When Ga$_{2}$V$_{4}$O$_{9}$ (P-3c1, trigonal) is calculated with r2SCAN+rVV10, the elongation of the equilibrium shape is 1, the flatness of the equilibrium shape is 1.12, the mean surface energy of the equilibrium shape is 1.696 J/m², the formation energy of a 5 nm particle is -2.353 eV per atom and the sphericity of the equilibrium shape is 0.97.